Computed values

DFT-HSE06 run on Sc3ZnC (P63/m), on the lattice of Sc3ZnO finished: density of states within about 0.2 eV of the Fermi energy = 0.518 states/eV per atom
WC run on tetragonal RhCo4 (I4/m), +2% biaxial strain in the (001) plane, other dimensions held finished: density of states within about 0.2 eV of the Fermi energy = 1.260 states/eV per atom, spin polarization near EF = -70.92 %, maximum local spin moment = 1.826 μB
DFT-PBEsol run on MgRh5 (R32), -2.4% biaxial strain in the (0001) plane finished: density of states within about 0.2 eV of the Fermi energy = 1.374 states/eV per atom, total energy per atom referenced to zero strain = 22.30 meV per atom, mean biaxial stress (tension positive) = -11.54 GPa
SOGGA run on rhombohedral NbTiC (R3m) finished: density of states within about 0.2 eV of the Fermi energy = 0.719 states/eV per atom, mean magnitude of the group velocity on the Fermi surface = 3.379 10⁵ m/s, unscreened plasma energy averaged over polarisation directions = 4.469 eV, unscreened plasma energy in the basal plane = 4.291 eV, unscreened plasma frequency along c = 4.806 eV, direction-averaged ρλ = 10.06 10⁻¹⁶ Ω m²
DFT-PBEsol run on TiTaNbAl (F-43m), on the lattice of TiTaMoAl finished: density of states within about 0.2 eV of the Fermi energy = 0.860 states/eV per atom, mean magnitude of the group velocity on the Fermi surface = 3.075 10⁵ m/s
PBEsol+SOC run on monoclinic InAgCu3 (Cm), at 20 GPa finished: density of states within about 0.2 eV of the Fermi energy = 0.268 states/eV per atom
DFT-HSE06 run on hexagonal AgZnLa2Ge2 (P-6m2) finished: density of states within about 0.2 eV of the Fermi energy = 0.649 states/eV per atom
DFT (LDA) run on orthorhombic CoB (Cmcm), +3.38% shear strain between [010] and [100] finished: density of states within about 0.2 eV of the Fermi energy = 0.353 states/eV per atom, mean magnitude of the group velocity on the Fermi surface = 3.203 10⁵ m/s
DFT-HSE06 run on orthorhombic NiTaB (Cmcm) finished: density of states within about 0.2 eV of the Fermi energy = 0.230 states/eV per atom
SCAN run on rhombohedral Au3Sr2Ge (R-3m), +1.5% biaxial strain in the (0001) plane finished: density of states within about 0.2 eV of the Fermi energy = 0.371 states/eV per atom
WC run on orthorhombic Pt2Sc2Mg (Immm) finished: density of states within about 0.2 eV of the Fermi energy = 0.745 states/eV per atom
PBEsol+SOC run on beta-Sn (I41/amd) finished: density of states within about 0.2 eV of the Fermi energy = 0.482 states/eV per atom, mean magnitude of the group velocity on the Fermi surface = 12.30 10⁵ m/s
optB88-vdW run on trigonal V2NbSiC4 (P3m1) finished: density of states within about 0.2 eV of the Fermi energy = 0.622 states/eV per atom
r2SCAN+SOC run on cubic PdRu7 (Im-3m), on the lattice of Fe7Pd finished: density of states within about 0.2 eV of the Fermi energy = 1.495 states/eV per atom
DFT-PBEsol run on orthorhombic SnGe5Si2 (Cmm2), +3% biaxial strain in the (001) plane finished: density of states within about 0.2 eV of the Fermi energy = 0.043 states/eV per atom, total energy per atom referenced to zero strain = 15.05 meV per atom, mean biaxial stress (tension positive) = 3.276 GPa
LDA (VWN) run on orthorhombic TaGeSi (F222) finished: density of states within about 0.2 eV of the Fermi energy = 0.291 states/eV per atom